Simulation summary

At the LAK level, A15 Mo₃Ga (+2.25% biaxial strain in the (001) plane) shows a near-Fermi-level density of states (DOS, window half-width ≈ 0.2 eV) of 0.448 states/eV per atom. According to PBE+U, ordered Sn₀.₅Si₀.₅O₂ (space group #216) (remark: doubtful) has a hole effective mass (harmonic mean over directions) of 2.542 m0. According to DFT (PBE), an ultrathin sheet of HfSTe (+0.75% biaxial strain in its plane) has an energy difference ΔE with respect to the unstrained lattice of 1.309 meV per atom and a mean in-plane 2D stress (positive = tensile) of 0.735 N/m. According to DFT (PBEsol), Mg₂Pb (space group #225) (+1.5% uniaxial strain along [001]) (remark: without LO-TO splitting) has a highest optical phonon frequency at Γ of 205 1/cm. According to DFT (PBE), In₂GaAsSb₂ (space group #156) (+2% uniaxial strain along [1-100]) has a lowest ω_opt(Γ) (< 0 if imaginary) of 33.00 1/cm. At the DFT (PBE) level, InGaS₃ (space group #194) shows a lowest ω_opt(Γ) (< 0 if imaginary) of -127.4 1/cm. According to PET-OMAD-S (machine-learned potential), NaLiTe (space group #129) (remark: without LO-TO splitting) has a highest optical phonon frequency at Γ of 354 1/cm. According to DFT-LDA, Pb2SSe (space group Amm2) (remark: doubtful: it includes the strain energy of another functional's geometry) has an E_f of -0.5 eV per atom. According to MACE-MPA-0 (machine-learned potential), NiPdMn₂Co₄O₈ (space group #12) (remark: without LO-TO splitting) has a highest optical phonon frequency at Γ of 664 1/cm. At the DFT (PBEsol) level, VTiTaC₃ (space group #107) (+1.6% biaxial strain in the (001) plane) shows an average volume per atom of 10 Å3/atom. According to DFT (PBE), ordered In₀.₅Ga₀.₅Sb (space group #156) has an average volume per atom of 34 Å3/atom. At the DFT (PBE) level, ScIn₄AlN₆ (space group #8) (+1% uniaxial strain along [100]) shows an energy difference ΔE with respect to the unstrained lattice of 0.683 meV per atom and a σ_uniaxial (tensile > 0) of 1.562 GPa.